We ran r²SCAN on ScPt2In [Cmcm] and found that its CIE L* is 75, its CIELAB a* is 3, its b* coordinate in CIELAB colour space is 6 and its C* value in CIELAB color space is 6.